DFT results

r2SCAN meta-GGA run on amorphous SiO2/HfO2 gate stack with 50% Ge–50% Po oxide dipole layer (remark: a learned potential made the glass) finished: thickness increase = 2.93 Å, formation energy E_f per cation (crystalline oxide reference) = 0.125 eV
r2SCAN meta-GGA run on a-SiO2/a-HfO2 interface with NdO_x interlayer (remark: a learned potential made the glass) finished: thickness increase = 2.70 Å, formation energy E_f per cation (crystalline oxide reference) = -0.358 eV